bond scission of adsorbed RhCl(CO) that gives Rh(CO)* and Cl* on rhodium (100) by r²SCAN+rVV10//rev-vdW-DF2 (remark: the same calculation in rev-vdW-DF2 missed its lab check) => energy barrier for the surface reaction from the adsorbed initial state 0.09 eV
dissociation of adsorbed HCOOH into adsorbed COOH and H on O-precovered Mo(110) (6.2 O atoms per nm²), 1.12 nm² cell by r²SCAN+rVV10//rev-vdW-DF2 (remark: the same calculation in rev-vdW-DF2 missed its lab check on clean surfaces' barriers; the barrier may be too high, as the path starts above the reactants' lowest state; the layer rearranges into a higher form than its reference, and a lower one may exist) => energy barrier for the surface reaction from the adsorbed initial state 0.48 eV
splitting of SiI$_{2}$N(CH$_{3}$)$_{2}$* into N(CH$_{3}$)$_{2}$* and SiI$_{2}$* on the Mo$_{5}$Si$_{3}$(110) surface with silicon as the outermost layer by r²SCAN+rVV10//rev-vdW-DF2 (remark: the same calculation in rev-vdW-DF2 missed its lab check) => energy barrier for the surface reaction from the adsorbed initial state 0.55 eV
Nb(CH$_{3}$)$_{3}$Cl$_{2}$* → Nb(CH$_{3}$)$_{3}$Cl* + Cl* on H-precovered, Si-terminated NbSi$_{2}$(10$\bar{1}$2) (9.8 H/nm²), 1.53 nm² cell by rev-vdW-DF2 (remark: this method missed its lab check on clean surfaces' barriers; the layer rearranges into a higher form than its reference, and a lower one may exist; the saddle has no imaginary mode on a rigid slab; the surface itself rearranges) => energy barrier for the surface reaction from the adsorbed initial state 0.51 eV
HfI$_{4}$(ads) → HfI$_{3}$(ads) + I(ads) on HfN(100) with mixed Hf/N termination by RPBE//rev-vdW-DF2 => energy barrier for the surface reaction from the adsorbed initial state 0.63 eV, E$_{TS}$ − E(gas-phase reactant) -2.10 eV
the reaction MoCl5* → MoCl4* + Cl* on Si-terminated Mo3Si(110) precovered with 5.9 CH3 per nm², 1.35 nm² cell by rev-vdW-DF2 (remark: this method missed its lab check on clean surfaces' barriers; the layer rearranges into a higher form than its reference, and a lower one may exist) => energy barrier for the surface reaction from the adsorbed initial state 0.44 eV, E$_{TS}$ − E(gas-phase reactant) -1.93 eV, change in apparent activation energy relative to the clean surface, both measured from the gas phase 1.59 eV
reaction Ir(hfac)(CO)2* → Ir(CF3C(O)CC(CF3)O)(CO)2* + H* on Ir(100), hfac: hexafluoroacetylacetonate by optB88-vdW//rev-vdW-DF2 (remark: the same calculation in rev-vdW-DF2 missed its lab check; it probably has a faster way to split) => energy barrier for the surface reaction from the adsorbed initial state 0.74 eV, E$_{TS}$ − E(gas-phase reactant) -2.75 eV
dissociation of adsorbed SiH$_{4}$ into adsorbed SiH$_{3}$ and H on F-covered, Si-terminated tetragonal MoSi$_{2}$(112) (16.9 F nm⁻²), 1.24 nm² cell by RPBE//rev-vdW-DF2 (remark: the surface itself rearranges; the layer has a lower arrangement that the search missed; the layer rearranges into a higher form than its reference, and a lower one may exist; may include a further rebuilding of the surface; the reactant is unbound in this method, so this means little) => energy barrier for the surface reaction from the adsorbed initial state 2.36 eV